Calculated properties

- α-quartz silicon dioxide, F_i-N_O complex, in its lowest form at each charge: HSE06 (remark: not checked against measurements) transition level ε(-/0) measured from the VBM 4.45 eV, ∂(ε(0/-1) − E_VBM)/∂P 109 meV/GPa, pressure coefficient of E_C − ε(0/-1) -4 meV/GPa
- alpha-quartz germanium oxide, Al_i: DD-RSH-CAM (remark: a lower state may be missing; the host's gap may be too wide; this method missed its lab check) transition level ε(+/3+) measured from the VBM 4.69 eV, transition level ε(+/3+) measured down from the CBM 3.98 eV
- substitutional defect Si_S in an unsupported 2H-MoS2 sheet one monolayer thick: HSE06 (remark: such values missed their lab check) transition level ε(-/0) measured from the VBM 1.05 eV, transition level ε(-/0) measured down from the CBM 1.17 eV, ε(0/-1) − E_vac -5.32 eV, transition level ε(2-/-) measured from the VBM 2.65 eV, transition level ε(2-/-) measured down from the CBM -0.43 eV, ε(-1/-2) − E_vac -3.73 eV
- beta-trisilicon tetranitride, Re_Si, in its lowest form at each charge: r²SCAN (remark: not checked against measurements) transition level ε(-/0) measured from the VBM 2.94 eV, ∂(ε(0/-1) − E_VBM)/∂P 4 meV/GPa, pressure coefficient of E_C − ε(0/-1) 10 meV/GPa
- vanadium on Zr's site in free-standing monolayer 1T-ZrSe2: r²SCAN+rVV10 (remark: such values missed their lab check) transition level ε(2-/-) measured from the VBM 0.97 eV, transition level ε(2-/-) measured down from the CBM -0.13 eV, ε(-1/-2) − E_vac -5.02 eV
- elemental silicon-I, F_i-S_Si complex, in its lowest form at each charge: DD-r²SCAN transition level ε(0/+) measured from the VBM 1.00 eV, ∂(ε(+1/0) − E_VBM)/∂P -12 meV/GPa, pressure coefficient of E_C − ε(+1/0) -5 meV/GPa
- an adatom of Sn on free-standing monolayer SnSe (puckered): dielectric-dependent range-separated hybrid r²SCAN (remark: the defect holds the carrier little better than the perfect sheet does; an unsure charge correction; such values missed their lab check) transition level ε(2-/-) measured from the VBM 1.91 eV, transition level ε(2-/-) measured down from the CBM 0.29 eV, ε(-1/-2) − E_vac -3.18 eV
- zinc-blende BP (F-43m), interstitial Na: r²SCAN with HSE06 band edges + a hydrogenic model with r²SCAN's band mass (remark: a lower state may be missing) transition level ε(0/+) measured from the VBM 1.91 eV, transition level ε(0/+) measured down from the CBM 0.06 eV
- monoclinic hafnium dioxide, Li_i-Al_Hf complex, in its lowest form at each charge: DD-r²SCAN (remark: not checked against measurements) transition level ε(0/+) measured from the VBM 1.04 eV, ∂(ε(+1/0) − E_VBM)/∂P -6 meV/GPa, pressure coefficient of E_C − ε(+1/0) 13 meV/GPa
- InGaZnO4 (IGZO) (P2/m), Tc-for-Ga substitution, ordered cations, spin moment of 1 μB in the +3 charge state and 2 μB in the +2 charge state: HISS (remark: this method missed its lab check) transition level ε(2+/3+) measured from the VBM 0.53 eV, transition level ε(2+/3+) measured down from the CBM 3.51 eV
- O adatom on freestanding monolayer 1T-SnSe2: r²SCAN+rVV10 + spin-orbit coupling (remark: the same atoms are lower as another defect; such values missed their lab check) transition level ε(0/2+) measured from the VBM -0.28 eV, transition level ε(0/2+) measured down from the CBM 1.36 eV, ε(+2/0) − E_vac -6.58 eV
- sinoite (disilicon dinitride oxide), O_N, in its lowest form at each charge: r²SCAN (remark: not checked against measurements) transition level ε(-/+) measured from the VBM 3.88 eV, ∂(ε(+1/-1) − E_VBM)/∂P 24 meV/GPa, pressure coefficient of E_C − ε(+1/-1) 42 meV/GPa
- 2H-WSe2 (P63/mmc), Sc on W's site: HSE06 (remark: less sure for a partly filled d or f shell; a charge may not be stable; not checked against measurements) transition level ε(3-/2-) measured from the VBM 1.50 eV, transition level ε(3-/2-) measured down from the CBM 0.01 eV
- ceria (cerium(IV) oxide) (Fm-3m), Ru_i: G0W0 from r²SCAN + r²SCAN relaxation energies (remark: a lower state may be missing; less sure for a partly filled d or f shell; r2SCAN misplaces the host's 4f levels; a charge may not be stable; the host's gap may be too narrow; not converged with the cell's size; not checked against measurements) transition level ε(2+/3+) measured from the VBM 2.11 eV
- 3C-gallium(III) phosphide, Ru_Ga: G0W0 from r²SCAN + r²SCAN relaxation energies (remark: less sure for a partly filled d or f shell; not converged with the cell's size; not checked against measurements) transition level ε(0/+) measured from the VBM 0.91 eV, transition level ε(-/0) measured from the VBM 1.59 eV
- rutile SnO2 (P42/mnm), N on O's site: G0W0 from r²SCAN + r²SCAN relaxation energies (remark: the host's gap may be too narrow; the carriers probably lie mostly on the host's atoms; not converged with the cell's size; not checked against measurements) transition level ε(-/0) measured from the VBM 2.88 eV
- cubic scandium(III) oxide, Mo_Sc, on the 8a site with 6 O neighbours at a mean 2.12 Å: r²SCAN with HSE06 band edges (remark: less sure for a partly filled d or f shell; the host's gap may be too narrow) transition level ε(2+/3+) measured from the VBM 1.97 eV, transition level ε(2+/3+) measured down from the CBM 3.72 eV, transition level ε(+/2+) measured from the VBM 2.68 eV, transition level ε(+/2+) measured down from the CBM 3.01 eV, transition level ε(0/+) measured from the VBM 3.23 eV, transition level ε(0/+) measured down from the CBM 2.46 eV
- hafnium interstitial embedded in the layer of an unsupported 1T-HfS2 monolayer: rev-vdW-DF2 (remark: a carrier spreads over the cell; the same atoms are lower as another defect; such values missed their lab check) transition level ε(0/+) measured from the VBM 1.02 eV, transition level ε(0/+) measured down from the CBM 0.20 eV, ε(+1/0) − E_vac -5.50 eV
- Mn on Hf's site in free-standing monolayer 1T-HfSe2: rev-vdW-DF2 (remark: such values missed their lab check) transition level ε(-/0) measured from the VBM 0.51 eV, transition level ε(-/0) measured down from the CBM 0.06 eV, ε(0/-1) − E_vac -5.18 eV, transition level ε(2-/-) measured from the VBM 1.00 eV, transition level ε(2-/-) measured down from the CBM -0.43 eV, ε(-1/-2) − E_vac -4.69 eV
- Pt adatom on freestanding monolayer buckled arsenene: rev-vdW-DF2 (remark: depends on the cell's size; such values missed their lab check) transition level ε(2-/-) measured from the VBM 2.20 eV, transition level ε(2-/-) measured down from the CBM -0.64 eV, ε(-1/-2) − E_vac -3.29 eV
- adatom of O on free-standing monolayer ZrNCl (β): dielectric-dependent range-separated hybrid r²SCAN (remark: the same atoms are lower as another defect; one charge is never the lowest in HSE06 (negative U); such values missed their lab check) transition level ε(-/0) measured from the VBM 3.18 eV, transition level ε(-/0) measured down from the CBM 0.70 eV, ε(0/-1) − E_vac -4.79 eV
- HfZrO4 (Cmmm), Bi on Zr's site: r²SCAN with HSE06 band edges (remark: spin-orbit coupling matters here, and is left out; the host's gap may be too narrow; this method missed its lab check) transition level ε(-/+) measured from the VBM 1.94 eV, transition level ε(-/+) measured down from the CBM 3.36 eV
- magnesium aluminum oxide spinel, Cr_i: r²SCAN with HSE06 band edges (remark: a lower state may be missing; less sure for a partly filled d or f shell; an unsure finite-size correction; the host's gap may be too narrow) transition level ε(2+/3+) measured from the VBM 4.09 eV, transition level ε(2+/3+) measured down from the CBM 3.10 eV
- cubic aluminium phosphide, O_i: HSE06 (remark: a lower state may be missing; this method missed its lab check) transition level ε(2-/0) measured from the VBM 1.73 eV, transition level ε(2-/0) measured down from the CBM 0.55 eV
- one In atom inserted into a silicon-rich a-SiN:H network containing 13% hydrogen, mean over cells' lowest sites: PBEsol on r²SCAN geometries (remark: not checked against measurements; the glass is a bond-switching model; a charge between them is left out, as it didn't stay on the guest; inside a band) transition level ε(+/3+) measured from the VBM -0.50 eV
- 2H-WS2 (P63/mmc), La on W's site: HSE06 (remark: the carriers may be the host's own; not converged with the cell's size; less sure for a partly filled d or f shell; not checked against measurements) transition level ε(-/0) measured from the VBM 0.33 eV, transition level ε(-/0) measured down from the CBM 1.26 eV, transition level ε(2-/-) measured from the VBM 0.73 eV, transition level ε(2-/-) measured down from the CBM 0.86 eV
- zinc-blende AlAs (F-43m), vacancy of Al, in its lowest form at each charge: DD-r²SCAN (remark: the spin is unsure; not checked against measurements) transition level ε(-/0) measured from the VBM 0.85 eV, ∂(ε(0/-1) − E_VBM)/∂P -11 meV/GPa, pressure coefficient of E_C − ε(0/-1) -7 meV/GPa
- a vacancy of Mo in free-standing monolayer 2H-MoTe2: HSE06 (remark: the defect holds the carrier little better than the perfect sheet does; such values missed their lab check) transition level ε(2-/-) measured from the VBM 1.71 eV, transition level ε(2-/-) measured down from the CBM -0.14 eV, ε(-1/-2) − E_vac -3.51 eV
- Ti_Pt defect in a free-standing 1T-PtSe2 monolayer: r²SCAN+rVV10 + spin-orbit coupling (remark: such values missed their lab check) transition level ε(0/+) measured from the VBM -0.31 eV, transition level ε(0/+) measured down from the CBM 1.70 eV, ε(+1/0) − E_vac -6.06 eV, transition level ε(-/0) measured from the VBM 1.52 eV, transition level ε(-/0) measured down from the CBM -0.12 eV, ε(0/-1) − E_vac -4.23 eV
- cubic calcium difluoride, Ta_i: r²SCAN with HSE06 band edges (remark: a lower state may be missing; spin-orbit coupling matters here, and is left out; less sure for a partly filled d or f shell; an unsure finite-size correction; the host's gap may be too narrow) transition level ε(3+/4+) measured from the VBM 3.32 eV, transition level ε(3+/4+) measured down from the CBM 6.12 eV, transition level ε(2+/3+) measured from the VBM 5.71 eV, transition level ε(2+/3+) measured down from the CBM 3.74 eV, transition level ε(+/2+) measured from the VBM 6.61 eV, transition level ε(+/2+) measured down from the CBM 2.83 eV
- AlAs4In3 (P-43m), Ni_In, an ordered alloy: r²SCAN+rVV10 with HSE06 band edges (remark: spin-orbit coupling matters here, and is left out; less sure for a partly filled d or f shell; this method missed its lab check) transition level ε(-/0) measured from the VBM 0.46 eV, transition level ε(-/0) measured down from the CBM 0.57 eV
- wurtzite aluminium nitride (P6_3mc), N_Al, net spin 1 μB at charge -3 and 0 μB at charge -4, in a metastable form at charge -3: r²SCAN (remark: an unsure charge correction; this method missed its lab check) transition level ε(4-/3-) measured from the VBM 4.56 eV, transition level ε(4-/3-) measured down from the CBM 0.35 eV